First-principles data

BaCdO2 (Pnma, orthorhombic) was studied in DFT-r2SCAN, where its phonon contribution to the Helmholtz free energy (T = 50 K) equals 39 meV per atom, its phonon contribution to the Helmholtz free energy (T = 100 K) equals 35 meV per atom, its phonon contribution to the Helmholtz free energy (T = 200 K) equals 19 meV per atom, its phonon contribution to the Helmholtz free energy (T = 298 K) equals -8 meV per atom, its phonon contribution to the Helmholtz free energy (T = 600 K) equals -131 meV per atom and its phonon contribution to the Helmholtz free energy (T = 1000 K) equals -353 meV per atom.
Within DFT-r2SCAN, La2Ni2In (P4/mbm, tetragonal) is found to have a phonon contribution to the Helmholtz free energy (T = 50 K) of 15 meV per atom, a phonon contribution to the Helmholtz free energy (T = 100 K) of 7 meV per atom, a phonon contribution to the Helmholtz free energy (T = 200 K) of -24 meV per atom, a phonon contribution to the Helmholtz free energy (T = 298 K) of -68 meV per atom, a phonon contribution to the Helmholtz free energy (T = 600 K) of -245 meV per atom and a phonon contribution to the Helmholtz free energy (T = 1000 K) of -541 meV per atom.
ZnSnGe2O6 (C2/c, monoclinic) was studied in DFT-r2SCAN, where its phonon contribution to the Helmholtz free energy (T = 50 K) equals 66 meV per atom, its phonon contribution to the Helmholtz free energy (T = 100 K) equals 63 meV per atom, its phonon contribution to the Helmholtz free energy (T = 200 K) equals 51 meV per atom, its phonon contribution to the Helmholtz free energy (T = 298 K) equals 31 meV per atom, its phonon contribution to the Helmholtz free energy (T = 600 K) equals -66 meV per atom and its phonon contribution to the Helmholtz free energy (T = 1000 K) equals -250 meV per atom.
LiPF6 (R-3, rhombohedral) was studied in DFT-r2SCAN, where its phonon contribution to the Helmholtz free energy (T = 50 K) equals 76 meV per atom, its phonon contribution to the Helmholtz free energy (T = 100 K) equals 74 meV per atom, its phonon contribution to the Helmholtz free energy (T = 200 K) equals 65 meV per atom, its phonon contribution to the Helmholtz free energy (T = 298 K) equals 50 meV per atom, its phonon contribution to the Helmholtz free energy (T = 600 K) equals -32 meV per atom and its phonon contribution to the Helmholtz free energy (T = 1000 K) equals -195 meV per atom.
Within DFT-r2SCAN, BaSrSn (Pnma, orthorhombic) is found to have a phonon contribution to the Helmholtz free energy (T = 50 K) of 13 meV per atom, a phonon contribution to the Helmholtz free energy (T = 100 K) of 4 meV per atom, a phonon contribution to the Helmholtz free energy (T = 200 K) of -31 meV per atom, a phonon contribution to the Helmholtz free energy (T = 298 K) of -77 meV per atom, a phonon contribution to the Helmholtz free energy (T = 600 K) of -265 meV per atom and a phonon contribution to the Helmholtz free energy (T = 1000 K) of -574 meV per atom.
Within DFT-r2SCAN, HfNi4P2 (P42/mnm, tetragonal) is found to have a phonon contribution to the Helmholtz free energy (T = 50 K) of 42 meV per atom, a phonon contribution to the Helmholtz free energy (T = 100 K) of 39 meV per atom, a phonon contribution to the Helmholtz free energy (T = 200 K) of 26 meV per atom, a phonon contribution to the Helmholtz free energy (T = 298 K) of 2 meV per atom, a phonon contribution to the Helmholtz free energy (T = 600 K) of -111 meV per atom and a phonon contribution to the Helmholtz free energy (T = 1000 K) of -320 meV per atom.
spinel Co3Se4 was studied in DFT-r2SCAN, where its phonon contribution to the Helmholtz free energy (T = 50 K) equals 36 meV per atom, its phonon contribution to the Helmholtz free energy (T = 100 K) equals 34 meV per atom, its phonon contribution to the Helmholtz free energy (T = 200 K) equals 19 meV per atom, its phonon contribution to the Helmholtz free energy (T = 298 K) equals -7 meV per atom, its phonon contribution to the Helmholtz free energy (T = 600 K) equals -126 meV per atom and its phonon contribution to the Helmholtz free energy (T = 1000 K) equals -345 meV per atom.
ZrRuTe (F-43m) was studied in DFT-r2SCAN, where its phonon contribution to the Helmholtz free energy (T = 50 K) equals 31 meV per atom, its phonon contribution to the Helmholtz free energy (T = 100 K) equals 28 meV per atom, its phonon contribution to the Helmholtz free energy (T = 200 K) equals 10 meV per atom, its phonon contribution to the Helmholtz free energy (T = 298 K) equals -18 meV per atom, its phonon contribution to the Helmholtz free energy (T = 600 K) equals -148 meV per atom and its phonon contribution to the Helmholtz free energy (T = 1000 K) equals -380 meV per atom.
Within r2SCAN+U, Na2CoGeO4 (Pmn21, orthorhombic) is found to have a phonon contribution to the Helmholtz free energy (T = 50 K) of 63 meV per atom, a phonon contribution to the Helmholtz free energy (T = 100 K) of 61 meV per atom, a phonon contribution to the Helmholtz free energy (T = 200 K) of 51 meV per atom, a phonon contribution to the Helmholtz free energy (T = 298 K) of 34 meV per atom, a phonon contribution to the Helmholtz free energy (T = 600 K) of -58 meV per atom and a phonon contribution to the Helmholtz free energy (T = 1000 K) of -234 meV per atom.
Within r2SCAN+U, Ba3Ti2MoO9 (C2/m, monoclinic) is found to have a phonon contribution to the Helmholtz free energy (T = 50 K) of 57 meV per atom, a phonon contribution to the Helmholtz free energy (T = 100 K) of 55 meV per atom, a phonon contribution to the Helmholtz free energy (T = 200 K) of 45 meV per atom, a phonon contribution to the Helmholtz free energy (T = 298 K) of 26 meV per atom, a phonon contribution to the Helmholtz free energy (T = 600 K) of -69 meV per atom and a phonon contribution to the Helmholtz free energy (T = 1000 K) of -251 meV per atom.
Rb2NiF6 (Fm-3m, cubic) was studied in r2SCAN+U, where its phonon contribution to the Helmholtz free energy (T = 50 K) equals 50 meV per atom, its phonon contribution to the Helmholtz free energy (T = 100 K) equals 46 meV per atom, its phonon contribution to the Helmholtz free energy (T = 200 K) equals 29 meV per atom, its phonon contribution to the Helmholtz free energy (T = 298 K) equals 4 meV per atom, its phonon contribution to the Helmholtz free energy (T = 600 K) equals -113 meV per atom and its phonon contribution to the Helmholtz free energy (T = 1000 K) equals -324 meV per atom.
Within r2SCAN+rVV10, AgSO4·H2O (P-1, triclinic) is found to have a phonon contribution to the Helmholtz free energy (T = 50 K) of 135 meV per atom, a phonon contribution to the Helmholtz free energy (T = 100 K) of 133 meV per atom, a phonon contribution to the Helmholtz free energy (T = 200 K) of 124 meV per atom, a phonon contribution to the Helmholtz free energy (T = 298 K) of 110 meV per atom, a phonon contribution to the Helmholtz free energy (T = 600 K) of 37 meV per atom and a phonon contribution to the Helmholtz free energy (T = 1000 K) of -107 meV per atom.